Relaxed structures from a DFT study of CH3CCH2N(CH3)CH3 adsorbed on Al-terminated Ni2Al3(10-11)

They can include metastable forms and reference structures, such as a clean host or a free molecule. Learned potentials proposed many of the starting structures, and made any amorphous part.

A slab (Al60C5H11NNi30), relaxed in rev-vdW-DF2 with the first 50 atoms held:
107
Lattice="11.7163 0 0 -5.5533 10.3166 0 0 0 25" pbc="T T F"
Al 5.361 1.13 6
Al 1.908 3.193 6
Al -1.546 5.256 6
Al 6.716 7.32 6
Al 3.262 9.383 6
Al 2.685 0.572 6.107
Al 8.154 1.882 6.054
Al -0.769 2.635 6.107
Al 4.7 3.946 6.054
Al 7.493 4.698 6.107
Al 1.246 6.009 6.054
Al 4.039 6.762 6.107
Al -2.208 8.072 6.054
Al 0.585 8.825 6.107
Al 6.055 10.136 6.054
Ni 9.837 0.777 7.418
Ni 6.383 2.841 7.418
Ni 2.929 4.904 7.418
Ni -0.524 6.967 7.418
Ni -3.978 9.031 7.418
Ni 7.162 0.221 7.528
Ni 3.708 2.284 7.528
Ni 0.254 4.348 7.528
Ni -3.2 6.411 7.528
Ni 5.063 8.474 7.528
Al 2.598 0.427 8.839
Al -0.856 2.49 8.839
Al 7.407 4.553 8.839
Al 3.953 6.617 8.839
Al 0.499 8.68 8.839
Al 5.391 1.179 8.892
Al 8.184 1.932 8.946
Al 1.937 3.243 8.892
Al 4.73 3.995 8.946
Al -1.517 5.306 8.892
Al 1.276 6.059 8.946
Al 6.746 7.369 8.892
Al -2.178 8.122 8.946
Al 3.292 9.433 8.892
Al 6.085 10.185 8.946
Ni 7.074 0.074 10.257
Ni 3.62 2.138 10.257
Ni 0.166 4.201 10.257
Ni -3.287 6.264 10.257
Ni 4.975 8.328 10.257
Ni 0.945 1.582 10.366
Ni 9.207 3.645 10.366
Ni 5.753 5.708 10.366
Ni 2.299 7.771 10.366
Ni -1.155 9.835 10.366
Al 8.101 1.806 11.644
Al 4.66 3.848 11.627
Al 1.206 5.925 11.635
Al 6.016 10.04 11.646
Al 2.601 0.432 11.715
Al -0.852 2.524 11.723
Al -1.455 5.376 11.681
Al 3.958 6.629 11.683
Al -2.277 7.989 11.68
Al 0.506 8.697 11.694
Al 5.414 1.209 11.782
Al 1.96 3.276 11.767
Al 7.451 4.613 11.771
Al 6.761 7.399 11.818
Al 3.318 9.477 11.769
Ni 5.64 5.515 13.144
Ni 0.82 1.41 13.181
Ni 9.064 3.452 13.249
Ni 2.962 4.985 13.24
Ni 2.207 7.595 13.178
Ni -1.262 9.658 13.214
Ni 9.895 0.85 13.268
Ni 6.425 2.918 13.277
Ni -0.47 7.09 13.26
Ni -3.902 9.068 13.319
Al -1.563 5.267 14.291
Al 7.975 1.565 14.418
Al 4.521 3.695 14.393
Al 1.078 5.752 14.398
Al 4.099 6.813 14.403
Al 0.67 8.937 14.427
Al 5.921 9.852 14.412
Al 2.696 0.65 14.451
Al 5.319 1.132 14.487
Al -0.749 2.703 14.485
Al 1.865 3.19 14.474
Al 3.293 9.343 14.48
Al 7.446 4.671 14.629
Al 6.736 7.241 14.583
Al -2.275 7.911 14.613
C 7.335 6.032 16.161
H 5.253 5.477 16.657
H -2.27 5.626 16.679
N -2.478 7.706 16.713
C -3.093 6.328 16.925
H -0.49 7.007 16.942
H -4.364 8.653 16.903
H -2.954 9.732 17.136
C 6.191 5.772 17.161
C -3.356 8.726 17.333
H -0.722 8.75 17.288
C -1.162 7.748 17.397
H 5.947 6.665 17.77
H 6.438 4.956 17.867
H -3.252 6.234 18.019
H -3.41 8.559 18.423
H -1.286 7.518 18.47

A slab (Al60C5H11NNi30), relaxed in rev-vdW-DF2 with the first 50 atoms held:
107
Lattice="11.7163 0 0 -5.5533 10.3166 0 0 0 25" pbc="T T F"
Al 5.361 1.13 6
Al 1.908 3.193 6
Al -1.546 5.256 6
Al 6.716 7.32 6
Al 3.262 9.383 6
Al 2.685 0.572 6.107
Al 8.154 1.882 6.054
Al -0.769 2.635 6.107
Al 4.7 3.946 6.054
Al 7.493 4.698 6.107
Al 1.246 6.009 6.054
Al 4.039 6.762 6.107
Al -2.208 8.072 6.054
Al 0.585 8.825 6.107
Al 6.055 10.136 6.054
Ni 9.837 0.777 7.418
Ni 6.383 2.841 7.418
Ni 2.929 4.904 7.418
Ni -0.524 6.967 7.418
Ni -3.978 9.031 7.418
Ni 7.162 0.221 7.528
Ni 3.708 2.284 7.528
Ni 0.254 4.348 7.528
Ni -3.2 6.411 7.528
Ni 5.063 8.474 7.528
Al 2.598 0.427 8.839
Al -0.856 2.49 8.839
Al 7.407 4.553 8.839
Al 3.953 6.617 8.839
Al 0.499 8.68 8.839
Al 5.391 1.179 8.892
Al 8.184 1.932 8.946
Al 1.937 3.243 8.892
Al 4.73 3.995 8.946
Al -1.517 5.306 8.892
Al 1.276 6.059 8.946
Al 6.746 7.369 8.892
Al -2.178 8.122 8.946
Al 3.292 9.433 8.892
Al 6.085 10.185 8.946
Ni 7.074 0.074 10.257
Ni 3.62 2.138 10.257
Ni 0.166 4.201 10.257
Ni -3.287 6.264 10.257
Ni 4.975 8.328 10.257
Ni 0.945 1.582 10.366
Ni 9.207 3.645 10.366
Ni 5.753 5.708 10.366
Ni 2.299 7.771 10.366
Ni -1.155 9.835 10.366
Al 8.127 1.807 11.643
Al 1.192 5.943 11.641
Al 5.443 1.224 11.724
Al -0.846 2.487 11.71
Al 4.64 3.855 11.653
Al 7.441 4.595 11.726
Al 3.962 6.647 11.712
Al 6.771 7.434 11.693
Al -2.28 7.971 11.719
Al 0.505 8.684 11.7
Al 6.003 10.046 11.695
Al 2.62 0.483 11.761
Al 1.943 3.296 11.762
Al -1.478 5.346 11.784
Al 3.316 9.487 11.765
Ni 5.654 5.529 13.142
Ni -1.248 9.689 13.131
Ni 6.441 2.925 13.238
Ni 9.09 3.475 13.223
Ni 2.192 7.57 13.22
Ni -3.943 9.107 13.179
Ni 9.946 0.86 13.347
Ni 0.854 1.383 13.266
Ni 2.972 4.995 13.263
Ni -0.516 7.111 13.344
Al 6.797 7.284 14.316
Al 5.256 1.185 14.374
Al 7.957 1.54 14.389
Al -0.657 2.866 14.397
Al 2.034 3.098 14.437
Al 0.988 5.632 14.373
Al 0.675 8.987 14.406
Al 3.353 9.321 14.439
Al 4.603 3.777 14.472
Al 7.454 4.702 14.525
Al -1.737 5.405 14.479
Al 4.123 6.804 14.465
Al 2.672 0.429 14.688
Al 6.031 9.937 14.67
Al -2.281 8.152 14.78
C -2.77 9.473 16.314
H 7.285 8.073 16.732
N -5.287 9.971 16.779
H 1.437 1.421 16.89
H -0.726 10.061 16.886
C -4.07 9.082 17.015
H -0.322 1.668 17.108
H 5.075 8.382 17.165
C 0.525 1.002 17.335
C -1.701 9.833 17.353
H 4.394 10.019 17.388
C 5.287 9.394 17.535
H 3.578 0.406 17.954
H -1.523 9.007 18.067
H -3.926 9.055 18.115
H 0.654 0.936 18.43
H 5.533 9.355 18.61

A slab (Al60C5H11NNi30), relaxed in rev-vdW-DF2 with the first 50 atoms held:
107
Lattice="11.7163 0 0 -5.5533 10.3166 0 0 0 25" pbc="T T F"
Al 5.361 1.13 6
Al 1.908 3.193 6
Al -1.546 5.256 6
Al 6.716 7.32 6
Al 3.262 9.383 6
Al 2.685 0.572 6.107
Al 8.154 1.882 6.054
Al -0.769 2.635 6.107
Al 4.7 3.946 6.054
Al 7.493 4.698 6.107
Al 1.246 6.009 6.054
Al 4.039 6.762 6.107
Al -2.208 8.072 6.054
Al 0.585 8.825 6.107
Al 6.055 10.136 6.054
Ni 9.837 0.777 7.418
Ni 6.383 2.841 7.418
Ni 2.929 4.904 7.418
Ni -0.524 6.967 7.418
Ni -3.978 9.031 7.418
Ni 7.162 0.221 7.528
Ni 3.708 2.284 7.528
Ni 0.254 4.348 7.528
Ni -3.2 6.411 7.528
Ni 5.063 8.474 7.528
Al 2.598 0.427 8.839
Al -0.856 2.49 8.839
Al 7.407 4.553 8.839
Al 3.953 6.617 8.839
Al 0.499 8.68 8.839
Al 5.391 1.179 8.892
Al 8.184 1.932 8.946
Al 1.937 3.243 8.892
Al 4.73 3.995 8.946
Al -1.517 5.306 8.892
Al 1.276 6.059 8.946
Al 6.746 7.369 8.892
Al -2.178 8.122 8.946
Al 3.292 9.433 8.892
Al 6.085 10.185 8.946
Ni 7.074 0.074 10.257
Ni 3.62 2.138 10.257
Ni 0.166 4.201 10.257
Ni -3.287 6.264 10.257
Ni 4.975 8.328 10.257
Ni 0.945 1.582 10.366
Ni 9.207 3.645 10.366
Ni 5.753 5.708 10.366
Ni 2.299 7.771 10.366
Ni -1.155 9.835 10.366
Al 8.117 1.805 11.649
Al 4.634 3.867 11.648
Al 1.21 5.915 11.634
Al -2.265 7.997 11.627
Al 2.59 0.404 11.654
Al 7.422 4.565 11.72
Al -1.496 5.368 11.738
Al 3.98 6.647 11.742
Al 0.518 8.708 11.688
Al 3.307 9.488 11.747
Al 5.981 10.034 11.681
Al 5.414 1.226 11.775
Al -0.831 2.544 11.765
Al 1.948 3.257 11.847
Al 6.781 7.407 11.751
Ni 0.843 1.397 13.129
Ni 5.639 5.507 13.211
Ni -0.485 7.098 13.204
Ni 2.199 7.589 13.168
Ni -1.248 9.646 13.172
Ni 9.92 0.835 13.286
Ni 6.433 2.926 13.285
Ni 9.107 3.449 13.259
Ni 2.954 4.968 13.297
Ni -3.96 9.127 13.286
Al 2.77 0.706 14.311
Al 7.998 1.561 14.4
Al 4.485 3.616 14.418
Al -1.495 5.234 14.408
Al 1.064 5.796 14.388
Al 6.598 7.365 14.42
Al -2.414 7.756 14.369
Al 0.667 8.901 14.437
Al 3.363 9.297 14.407
Al 5.379 1.089 14.488
Al 7.558 4.821 14.466
Al 4.018 6.731 14.535
Al -0.765 2.587 14.615
Al 1.8 3.196 14.683
Al 6.007 10.05 14.66
C 0.472 2.69 16.232
H 1.906 1.016 16.495
N 0.018 0.169 16.733
H 9.976 1.335 16.926
C 0.925 1.383 16.874
H -0.12 4.695 16.902
H -3.921 9.133 17
C 0.147 3.712 17.327
H 4.209 9.906 17.258
C 10.434 0.45 17.386
H 6.18 8.457 17.36
C -4.9 9.349 17.448
H 1.081 1.527 17.964
H -0.707 3.402 17.96
H 1.005 3.879 18.006
H 10.594 0.641 18.462
H -4.766 9.606 18.513

A slab (Al60C5H11NNi30), relaxed in rev-vdW-DF2 with the first 50 atoms held:
107
Lattice="11.7163 0 0 -5.5533 10.3166 0 0 0 25" pbc="T T F"
Al 5.361 1.13 6
Al 1.908 3.193 6
Al -1.546 5.256 6
Al 6.716 7.32 6
Al 3.262 9.383 6
Al 2.685 0.572 6.107
Al 8.154 1.882 6.054
Al -0.769 2.635 6.107
Al 4.7 3.946 6.054
Al 7.493 4.698 6.107
Al 1.246 6.009 6.054
Al 4.039 6.762 6.107
Al -2.208 8.072 6.054
Al 0.585 8.825 6.107
Al 6.055 10.136 6.054
Ni 9.837 0.777 7.418
Ni 6.383 2.841 7.418
Ni 2.929 4.904 7.418
Ni -0.524 6.967 7.418
Ni -3.978 9.031 7.418
Ni 7.162 0.221 7.528
Ni 3.708 2.284 7.528
Ni 0.254 4.348 7.528
Ni -3.2 6.411 7.528
Ni 5.063 8.474 7.528
Al 2.598 0.427 8.839
Al -0.856 2.49 8.839
Al 7.407 4.553 8.839
Al 3.953 6.617 8.839
Al 0.499 8.68 8.839
Al 5.391 1.179 8.892
Al 8.184 1.932 8.946
Al 1.937 3.243 8.892
Al 4.73 3.995 8.946
Al -1.517 5.306 8.892
Al 1.276 6.059 8.946
Al 6.746 7.369 8.892
Al -2.178 8.122 8.946
Al 3.292 9.433 8.892
Al 6.085 10.185 8.946
Ni 7.074 0.074 10.257
Ni 3.62 2.138 10.257
Ni 0.166 4.201 10.257
Ni -3.287 6.264 10.257
Ni 4.975 8.328 10.257
Ni 0.945 1.582 10.366
Ni 9.207 3.645 10.366
Ni 5.753 5.708 10.366
Ni 2.299 7.771 10.366
Ni -1.155 9.835 10.366
Al 8.097 1.815 11.62
Al 4.651 3.862 11.604
Al 1.216 5.927 11.646
Al -2.272 7.994 11.644
Al 6.008 10.052 11.634
Al 2.612 0.445 11.721
Al -0.844 2.534 11.713
Al 7.436 4.581 11.728
Al -1.474 5.353 11.746
Al 0.52 8.693 11.717
Al 3.304 9.494 11.741
Al 5.412 1.209 11.766
Al 1.96 3.28 11.771
Al 3.989 6.68 11.778
Al 6.753 7.399 11.82
Ni 5.653 5.493 13.126
Ni 9.885 0.886 13.199
Ni 0.829 1.406 13.187
Ni 6.435 2.898 13.24
Ni 9.06 3.454 13.249
Ni -1.266 9.626 13.207
Ni 2.967 4.979 13.268
Ni -0.477 7.053 13.251
Ni 2.21 7.561 13.26
Ni -3.947 9.112 13.288
Al 4.511 3.613 14.317
Al 7.964 1.518 14.355
Al -1.587 5.242 14.419
Al 1.059 5.725 14.424
Al -2.416 7.757 14.404
Al 3.331 9.325 14.415
Al 5.881 9.9 14.392
Al 2.709 0.622 14.475
Al 5.336 1.083 14.464
Al -0.753 2.69 14.475
Al 1.87 3.171 14.475
Al 0.652 8.888 14.47
Al 7.447 4.711 14.569
Al 6.633 7.285 14.59
Al 4.059 6.671 14.654
C 5.419 6.775 16.205
H 5.004 4.597 16.341
N 7.053 4.801 16.67
H 6.334 2.806 16.807
C 5.652 5.388 16.792
H 4.995 8.802 16.926
H 7.967 6.68 17.02
H 8.073 3.014 17.182
C 7.072 3.456 17.296
H -2.694 5.267 17.303
C 5.247 7.805 17.326
C 8.002 5.659 17.42
H 5.4 5.372 17.873
H 6.163 7.931 17.935
H 4.434 7.529 18.026
H 6.832 3.534 18.371
H 7.725 5.667 18.489
